crystal & symmetry & case & functional & remark & result \\
\hline
ordered Mg$_{0.5}$Zn$_{0.5}$Al$_2$Se$_4$ & F$\bar{4}$3m & - & DFT (PBE) & - & transverse acoustic velocity v$_T$ in polycrystalline form 2.598 km s⁻¹; Debye temperature from elastic constants 304.9 K \\
(110)-oriented NiPt$_2$Fe surface & Pmmm & slab thickness = 4.3 Å & DFT (PBEsol) & - & E$_{vac}$ − E$_F$ 5.28 eV \\
(10$\bar{1}$1)-oriented Ag$_4$Te$_3$ surface & R$\bar{3}$m & slab thickness = 7.2 Å & PBE+D3(BJ) & doubtful: it includes the strain energy of another functional's geometry & E$_{surf}$ 0.49 J m-2 \\
BaGa3Au2 & P-3m1 & - & r2SCAN meta-GGA & doubtful: the cell and its end members may not have kept one structure & BaGa$_5$–BaAu$_5$ mixing energy (P6/mmm endmembers as reference) -127.4 meV/atom \\
(100)-oriented InPt$_2$As surface & Pmn2$_1$ & slab thickness = 3.7 Å & r2SCAN+rVV10 & doubtful: it includes the strain energy of another functional's geometry & E$_{surf}$ 1.00 J m-2 \\
(11$\bar{2}$0)-oriented ordered PbS$_{0.5}$Se$_{0.5}$ surface & R$\bar{3}$m & slab thickness = 4.2 Å & MACE-MPA-0 (machine-learned potential) & - & E$_{surf}$ 0.16 J m-2 \\
In$_2$Ni & I4/mcm & - & DFT (PBEsol) & - & lattice parameter a 6.332 Å; cell length c 5.397 Å; volumetric mass density 8.850 g/cc; mean NN distance 2.700 Å; separation of the closest pair of atoms 2.698 Å \\
YbSi & - & (001) film, about 8 Å thick, with arsenic in place of the outermost silicon & DFT (PBEsol) & doubtful & E$_{vac}$ − E$_F$ 2.80 eV \\
3C-silicon carbide & - & $\mathrm{Sb_{Si}}$ defect, 1/16 substitution & PET-OMat-S (machine-learned potential) & - & substitution energy 3.35 eV \\
NbWO$_4$ & Cmmm & $\mathrm{N_{O}}$ defect (next to 1 Nb and 2 W), 6.25% N doping & DFT (PBEsol) & doubtful: the cells may differ in a second way, such as a distortion that only some of them made, so their differences needn't come from the stated change & lattice parameter a 6.924 Å; b 6.993 Å; cell length c 2.828 Å; mean distance between the dopant and its 3 nearest neighbours 1.957 Å; relative variation of the volume per atom 0.671 % \\
indium antimonide & - & (110) film, about 9 Å thick, with phosphorus in place of the outermost antimony & PBEsol+D3(BJ) & - & electron affinity (EA) 4.22 eV \\
(0001)-oriented lutetium oxyfluoride surface & R$\bar{3}$m & slab thickness = 6.2 Å & PBEsol+D3(BJ) & - & E$_{surf}$ 1.55 J m-2 \\
(010)-oriented PdPtGeSi surface & P2$_1$/m & slab thickness = 3.6 Å & DFT (PBEsol) & - & E$_{vac}$ − E$_F$ 4.76 eV \\
ordered InP$_{0.25}$Sb$_{0.75}$ & Pmm2 & neutral $\mathrm{Va_{Sb}}$ defect (site 2 of 2), 32 atoms per supercell, pure elements as reference & DFT (PBEsol) & doubtful & ΔE$_f$ 2.16 eV \\
WNbTa$_2$O$_8$ & Imm2 & - & PET-OMat-S (machine-learned potential) & - & V/N 12.3 A^3/atom \\
VMoNi4 & C2/m & - & DFT (PBE) & - & enthalpy of formation -0.17 eV per atom \\